Computed values

* bcc Mo symmetric tilt Σ9 (221)/[1-10] GB with Nb solute, Γ = 1/0.89 atoms/nm²: DFT (PBEsol) (remark: the same calculation in r2SCAN missed its lab check) impurity segregation energy from substitutional solution in bulk molybdenum, energetically most favourable site (negative if bound) -0.44 eV